DFT results

Compound	Space group	Method	Mixing enthalpy with respect to R-3m Pt4Pd and R-3m Pt4Au [meV/atom]
monoclinic Pt12PdAu2	C2/m	GGA-PBE	-6.694